According to r2SCAN, CsRb3F3 (space group Pm-3m, No. 221) has a calculated density of 3.63 g/cc, an energy relative to the most stable decomposition products of 102 meV atom⁻¹, a cohesion energy of 3.15 eV per atom and a DOS(E_F) of 0.10 per eV per atom. At the r2SCAN+rVV10 level, Cd13Sb10 (space group P-1) shows a calculated density of 6.91 g/cc, an energy relative to the most stable decomposition products of 10 meV atom⁻¹ and a cohesion energy of 2.03 eV per atom. According to r2SCAN+rVV10, HgAu2S2 (space group P41212, No. 92) has a calculated density of 9.52 g/cc, an energy relative to the most stable decomposition products of -5 meV atom⁻¹ and a cohesion energy of 3.04 eV per atom. At the r2SCAN level, fluoborite (Mg3(BO3)F3) shows a calculated density of 3.02 g/cc, an energy relative to the most stable decomposition products of -21 meV atom⁻¹ and a cohesion energy of 5.59 eV per atom. As measured, Mg3(BO3)F3 (P63/m) has a density of 2.96 g/cm³ (nocerine). According to r2SCAN, Cr2GeS4 (space group Ima2, No. 46) has a calculated density of 3.86 g/cc, an energy relative to the most stable decomposition products of 74 meV atom⁻¹ and a cohesion energy of 4.00 eV per atom. At the r2SCAN level, GdHg2Cd (space group Fm-3m) shows a calculated density of 12.01 g/cc, an energy relative to the most stable decomposition products of -49 meV atom⁻¹, a cohesion energy of 1.93 eV per atom and a DOS(E_F) of 0.38 per eV per atom. According to r2SCAN+U, ordered Na0.5Li0.5FeO2 (space group P4122, No. 91) has a calculated density of 4.33 g/cc and an energy relative to the most stable decomposition products of 41 meV atom⁻¹. According to PBE, Ag2MnTeO6 (space group Imm2, No. 44) has a calculated density of 6.32 g/cc, an energy relative to the most stable decomposition products of 59 meV atom⁻¹ and a cohesion energy of 3.86 eV per atom.